crystal & symmetry & method & remark & electrons' part of the Pockels coefficient (r33) [pm/V] & electrons' part of the Pockels coefficient (r13) [pm/V] & electrons' part of the Pockels coefficient (r51) [pm/V] & electrons' part of the Pockels coefficient (r11) [pm/V] & electrons' part of the Pockels coefficient (r22) [pm/V] & electrons' part of the Pockels coefficient (r41) [pm/V] \\
\hline
trigonal Y$_6$Al$_2$SiS$_{14}$ & P3 & r²SCAN & signs depend on the cell's orientation & -0.68 & 0.15 & 0.15 & -0.18 & -0.09 & 0.00 \\